DFT results

1. Cu (space group Fm-3m), foreign Bi atom on the (111) crystal face, unreconstructed stepped (557) surface with 12.4 Å wide terraces and close-packed A-type steps ({100}-type microfacets), one Bi every 7.6 Å along the step direction: r2SCAN+rVV10 on rescaled PBEsol geometries (remark: this method missed its lab check) energy gain on moving from the preferred terrace site to the preferred step site (positive if more stable at the step) 0.49 eV, ΔE_step per unit step length (Bi, terrace → step) -65 meV/Å, log10 of the step-to-terrace site occupancy ratio (most stable site of each, dilute Boltzmann estimate at 25 °C) 8.3, log10 of the step-to-terrace site occupancy ratio (most stable site of each, dilute Boltzmann estimate at 200 °C) 5.2, log10 of the step-to-terrace site occupancy ratio (most stable site of each, dilute Boltzmann estimate at 400 °C) 3.7
2. Mo (space group Im-3m), foreign Ge atom on the (110) crystal face, non-reconstructed (5 4 -1) slab, steps ∥ [1-11], 11.5 Å terraces, 8.1 Å of step per Ge atom: PBEsol (remark: the same calculation in r2SCAN+rVV10 missed its lab check) energy gain on moving from the preferred terrace site to the preferred step site (positive if more stable at the step) 0.31 eV, ΔE_step per unit step length (Ge, terrace → step) -38 meV/Å, log10 of the step-to-terrace site occupancy ratio (most stable site of each, dilute Boltzmann estimate at 25 °C) 5.2, log10 of the step-to-terrace site occupancy ratio (most stable site of each, dilute Boltzmann estimate at 200 °C) 3.3, log10 of the step-to-terrace site occupancy ratio (most stable site of each, dilute Boltzmann estimate at 400 °C) 2.3